Calculated properties

Rb3CuSe2 (R-3c) / r2SCAN+rVV10 / bulk modulus: 19 GPa
V3Al2O (P4_132, no. 213) / r²SCAN / bulk modulus: 139 GPa
Sr4Nb5O15 (C2/m) / r²SCAN / bulk modulus: 196 GPa
Ca5Ge3F (I4/mcm, no. 140) / r²SCAN / bulk modulus: 48 GPa
Ba2Ti5O9 (P4/mmm, no. 123) / r2SCAN+rVV10 / bulk modulus: 190 GPa
Sr2GeSe4 (Ama2, no. 40) / r2SCAN+rVV10 / bulk modulus: 34 GPa
NaPaO3 (Pm-3m) / r²SCAN / bulk modulus: 144 GPa
Sr3In2Ge (Cmcm, no. 63) / r²SCAN / bulk modulus: 33 GPa
Nb3Al2C (P4_132, no. 213) / r²SCAN / bulk modulus: 199 GPa
Sc4ZnGa3 (Amm2, no. 38) / r²SCAN / bulk modulus: 79 GPa
CrTiNbSe4 (Cm, no. 8) / r²SCAN / bulk modulus: 71 GPa
orthorhombic triiron boride (Pnma, no. 62) / r²SCAN / bulk modulus: 211 GPa